Simulation summary

GaN (gallium(III) nitride), Mn atom occupying a Ga lattice site neighboring a missing N atom, charge -1, spin 2, about C1 symmetry, nucleus: Ga with 3 N at 1.97 to 2.02 Å, 2.76 Å from the atom with the most spin / HSE06 (remark: may be spin-contaminated) / ⁶⁹Ga quadrupolar coupling constant CQ 13.5 MHz / asymmetry parameter η 0.52 / net spin within the atom's Voronoi cell -0.217 electrons / local s-channel spin population (PAW-sphere projection) -0.083 electrons / net p-electron spin within the atom's projector augmented-wave sphere -0.081 electrons